First-principles data

Within DFT-LDA, AuCuPd$_4$Sn$_4$ (space group Pm) is found to have an electronic DOS in a window of about ±0.2 eV centered on the Fermi energy of 0.361 states/eV per atom.